DFT results

| Crystal | System | Method | Remark | Result |
|---|---|---|---|---|
| single gas-phase pair of neutral Ag and Tl atoms | screened-to-unscreened ratio of the internuclear potential, for the lowest state found | scalar-relativistic r2SCAN | not checked against measurements | screening function Φ(R = 0.4 Å) 0.0613; screening function Φ(R = 0.45 Å) 0.0482; screening function Φ(R = 0.5 Å) 0.0386; screening function Φ(R = 0.6 Å) 0.0259; screening function Φ(R = 0.7 Å) 0.0175; screening function Φ(R = 0.8 Å) 0.0118 |
| the gas-phase ligand exchange MoF5 + BH3 → MoHF4 + BH2F | - | transition-state theory with Eckart tunneling on PBE0-D3(BJ)//ωB97X-D3(BJ) | not checked against measurements; in ωB97M-V at 300 °C it's limited by collisions, so only an upper bound; overstated, as the saddle lies below the reactants | log10 k at 100 °C (high-pressure limit, k in cm³ molecule⁻¹ s⁻¹) -9.2; log10 k at 200 °C (high-pressure limit, k in cm³ molecule⁻¹ s⁻¹) -9.2; log10 k at 300 °C (high-pressure limit, k in cm³ molecule⁻¹ s⁻¹) -9.1; log10 k at 400 °C (high-pressure limit, k in cm³ molecule⁻¹ s⁻¹) -9.2 |
| C–B bond scission in BC* to give C* and B* on Ru(0001) | - | optB88-vdW//rev-vdW-DF2 | the same calculation in rev-vdW-DF2 missed its lab check | activation barrier relative to the adsorbed reactant 0.92 eV |
| amorphous InGaZnO4 of low density (5.53 g/cm³) | O atom (bonded to 2 In, 1 Ga and 1 Zn; 2.96 Å from the defect) at interstitial H (charge -1; as H on metal; nearest metals In at 1.9 Å, In at 2.3 Å, Ga at 3.2 Å, In at 3.2 Å and In at 3.3 Å) | DFT (r2SCAN) | such values missed their lab check; a learned potential made the glass; usually not the lowest form at this charge | ¹⁷O C_Q -2.11 MHz; ηQ 0.73 |
| bare Cu(111) surface | F atom (in FN; bonded to N) of reacted NF3 (split into FN (on Cu) and 2 × F (on Cu)), adsorbate coverage of 1.14 per nm² | r2SCAN ΔSCF on r2SCAN+rVV10 geometries | its lab check passed, but had no case like this; other products may be lower | binding energy of the F 1s photoemission line (zero at the Fermi level, calibrated using one measured line) 684.16 eV |
| wurtzite AlN doped with Ca on 18.8% of cation sites and charge-compensated by vacancies on 6.25% of the N sites | fully relaxed, single Al₃₉Ca₉N₄₅ SQS, single domain | DFT (r2SCAN) | the same calculation in r2SCAN+rVV10 missed its lab check | piezo coefficient d33 8.2 pm/V; piezo coefficient d31 -3.4 pm/V; piezo coefficient d15 -3.4 pm/V; clamped-film piezoelectric coefficient d33,f along c 5.39 pm/V |
| Si₀.₅Ge₀.₅(100)-(2×1), one H per dimer atom, with 4.9 HF nm⁻² adsorbed | 1.23 nm² surface cell | RPBE//r2SCAN+rVV10 | a rebuilt layer, which a real surface needn't reach; one random arrangement of the alloy; r2SCAN+rVV10 missed its lab check on level shifts | vacuum potential energy step change from the unmodified surface, relative to the deep-slab potential 0.44 eV |
| non-crystalline In–Ga–Zn oxide with [In]:[Ga]:[Zn] = 3:2:1 | Ga atom (bonded to 4 O at 1.79 to 1.90 Å) (the lower in coupling of 2 such), quenched structure 1, no defects | r2SCAN with semicore states | such values missed their lab check; a learned potential made the glass | C_Q (e²qQ/h) of ⁷¹Ga -20.6 MHz |
| amorphous In-Ga-Zn oxide (In:Ga:Zn = 1:1:4) | Zn atom (bonded to 4 O; 3.91 Å from the defect) at interstitial H (charge +1; as a hydroxyl; nearest metals Zn at 2.5 Å, In at 2.6 Å, Ga at 2.7 Å, In at 2.8 Å and Zn at 2.9 Å) | HSE06 on r2SCAN geometries | such values missed their lab check; a learned potential made the glass | zinc-67 quadrupolar coupling C_Q -18.5 MHz |
| gas-phase reaction SiHMe(OEt)2 + NH3 → SiH(NH2)(OEt)2 + CH4 | - | transition-state theory on ωB97M-V//PBE0-D3(BJ) | not checked against measurements; the barrier from the reactants' complex may be much higher | decadic logarithm of the rate per molecule (s⁻¹) at T = 200 °C with 100 Pa of the co-reactant -20.6; decadic logarithm of the rate per molecule (s⁻¹) at T = 300 °C with 100 Pa of the co-reactant -16.8; decadic logarithm of the rate per molecule (s⁻¹) at T = 400 °C with 100 Pa of the co-reactant -14.0 |
| bare TiN(100) slab | bis(ethylcyclopentadienyl)ruthenium adsorbed on a full inhibitor layer of 1,2,4-triazole (bound by triazole → C2H2N3* + ½ H2; 5.6 per nm²), less one molecule per cell,, 1.78 nm² supercell | optB88-vdW//r2SCAN+rVV10 | not checked against measurements | molecular E_ads, negative for exothermic adsorption -1.16 eV |
| α-quartz silicon dioxide | complex of a Si vacancy defect and H in an interstitial position, charge 0, spin 1/2, about C1 symmetry, nucleus: Si with 4 O at 1.60 to 1.62 Å, 3.6 Å from the atom with the most spin | PBEsol on HSE06 geometries | the isotropic part lacks core polarization | Si-29 contact hyperfine constant -0.02 MHz; anisotropic HF interaction constant b for ²⁹Si (defined by A∥ = a + 2b) -0.29 MHz |
| (NH₂ + H)/Si(100)-(2×1) with one pair on every dimer and all pairs oriented alike along the row | band of the wag of NH2 bonded to Si (mixed with the Si-N stretch of NH2 bonded to Si; 4 modes per cell) at the reacting site before the step N-H* + MoO2Cl2 → N-MoO2Cl* + HCl, cell area 1.2 nm² | DFT-PBEsol | - | intensity-weighted centroid of the harmonic frequencies 521 cm^-1 |
| the reaction MoO2Cl2* + AlH2* → AlH2Cl* + MoO2Cl* on Mo(110) | - | r2SCAN+rVV10//rev-vdW-DF2 | this method puts whole depositions too far uphill | ΔE_rxn (species adsorbed separately) -0.22 eV |
| Al/Ni-terminated NiAl(110) with adsorbed AlHI₂ | - | optB88-vdW//rev-vdW-DF2 | the same calculation in rev-vdW-DF2 missed its lab check on binding energies | harmonic ΔG_ads at 200 °C, 10 Pa -0.76 eV; harmonic ΔG_ads at 300 °C, 10 Pa -0.49 eV; harmonic ΔG_ads at 400 °C, 10 Pa -0.23 eV |
| AlN glass | reaction Al-N + HCl → Al-Cl + H-N of one molecule with one Al-N bond, for one 1.9 Å bond chosen as representative, with 4 N around the Al under attack and 4 Al around the leaving N, at 112°, 116° and 121° to the bond | r2SCAN+rVV10 | this method missed its lab check on reaction energies; a learned potential made the glass; other bonds change too; the search is unsure in glasses with a metal; the molecule falls apart with no barrier; the attacked bond doesn't fully break | G(products) − G(reactants) at 25 °C with each gas at 1 bar 3.18 eV; G(products) − G(reactants) at 400 °C with each gas at 1 bar 3.81 eV; G(products) − G(reactants) at 900 °C with each gas at 1 bar 4.63 eV |